DFT results

Task: estimate the DFT-PBEsol result for D019 Ni3In.
Answer: density of states within about 0.4 eV of the Fermi energy 1.171 states/eV per atom, spin polarization P close to the Fermi level -19.50 % and largest local magnetic moment (spin contribution) 0.180 μ_B